Calculated properties

BN (space group F-43m), Mg on B's site next to a vacancy of N, charge -1, spin 1/2, about Cs symmetry, nucleus: B with 3 N at 1.52 to 1.61 Å, 2.75 Å from the atom with the most spin, mean of 2 alike by r²SCAN on HSE06 geometries → nuclear quadrupole coupling constant of ¹¹B -0.73 MHz, integrated spin magnetization in the atom's Voronoi volume 0.080 electrons